DFT results

[r2SCAN+rVV10] amorphous Al2O3 with 7.2 OH per nm², reaction C8H17S* → C8H16 + SH* at a full inhibitor layer of 1-octanethiol (bound by OctSH + OH* → C8H17S* + H2O; 4.5 per nm²), 1.11 nm² cell (remark: one patch of a glass that a learned potential made; the slab has a lower form): H-S distance of the bond formed in the reaction, in the product geometry = 1.36 Å
[r2SCAN+rVV10] clean Ru(0001), reaction C6H13S* → C6H12 + SH* at a full inhibitor layer of hexanethiol (bound by HexSH → C6H13S* + ½ H2; 5.7 per nm²), slab cell with a surface area of 1.57 nm² (remark: other bonds change too): H-S distance of the bond formed in the reaction, in the product geometry = 1.38 Å
[r2SCAN+rVV10] clean Cu(111), reaction C6H13S* → C6H12 + SH* at a full inhibitor layer of hexanethiol (bound by HexSH → C6H13S* + ½ H2; 6.1 per nm²), slab cell with a surface area of 1.48 nm²: H-S distance of the bond formed in the reaction, in the product geometry = 1.36 Å